| formula | case | theory | remark | per-cell infrared absorption intensity summed over x and y in the surface plane [km/mol] |
|---|---|---|---|---|
| hydroxylated α-cristobalite SiO2(101) (single silanols, 4.9 OH/nm²) | band of the rock of CH3 bonded to Si (the 3rd highest in wavenumber of 3 such; one mode per cell) at the reacting site before the step O-SiMe3* + MgCp2 → O-Mg(C5H5)* + Si(C5H5)Me3 (earlier: SiMe3(NMe2) binds at O-H and loses NMe2 as HNMe2), cell covering 1.6 square nanometres | PBEsol | not checked against measurements; less sure, as it couples to atoms that were held; rough, from few k-points | 1.4 |